DFT results

ordered SrSn0.75Si0.25 (Pmm2)
functional: AM05
density of states within about 0.2 eV of the Fermi level: 0.453 states/eV per atom

Ti2MnFePd2Al2 (P-4m2)
functional: DFT-LDA
net magnetic moment: 0.03 μB per atom

GeSe (P63/mmc), +2.4% biaxial strain in the (10-10) plane, other dimensions held
functional: OFR2
density of states within about 0.2 eV of the Fermi level: 0.190 states/eV per atom
mean Fermi velocity: 4.329 10⁵ m/s
energy relative to the unstrained cell: 9.934 meV/atom
mean in-plane stress, positive in tension: 3.267 GPa

Cs2CuRhF6 (Fm-3m)
functional: LDA+U
hole mass (harmonic mean over directions): 4.431 m_e

V4CrFe3 (P4/mmm)
functional: PET-OMat-S (machine-learned potential)
remark: without LO-TO splitting
highest zone-center phonon frequency: 334 cm⁻¹

W4IrRhAl6 (P-3m1)
functional: MS2
remark: doubtful: it includes the strain energy of another functional's geometry
formation energy: -0.30 eV per atom

BaVAsO6 (P312)
functional: HSE
computed band gap: 2.95 eV

ordered In0.5Al0.5Sb (P63mc)
functional: TPSS
computed band gap: 0.00 eV

LiScPb2O6 (R3)
functional: MACE-MPA-0 (machine-learned potential)
elastic constant C44: 49.82 GPa
Poisson's ratio (Hill average): 0.257
longitudinal speed of sound in a polycrystal: 4.710 km/s
transverse speed of sound in a polycrystal: 2.693 km/s
elastic Debye temperature: 377.6 K

AgPd2Sn4 (R-3m)
functional: GGA-PBEsol
volume: 21.6 Å³ per atom

BScN2 (P-3m1)
functional: HLE16
mean electron effective mass: 1.11 electron masses

Sr3HfSnO7 (I4mm), on the lattice of Ca3HfSnO7
functional: GW (G0W0 from r2SCAN)
computed smallest direct gap: 6.033 eV

ordered CuBS1.5Se0.5 (Pc), -3% uniaxial strain along [100]
functional: HSE
computed smallest direct gap: 2.411 eV
median energy of the optical transitions: 6.687 eV

Ba2CuP2 (Cmc21), +1.5% shear strain between [100] and [001]
functional: optPBE-vdW
density of states within about 0.2 eV of the Fermi level: 0.620 states/eV per atom

TiMoNiCo5 (Pmm2)
functional: PET-OMat-S (machine-learned potential)
lowest optical phonon at the zone centre (negative if imaginary): 143.0 cm⁻¹

orthorhombic Ta3N5, -3% uniaxial strain along [100]
functional: r²SCAN
remark: doubtful
hole mass (harmonic mean over directions): 0.529 m_e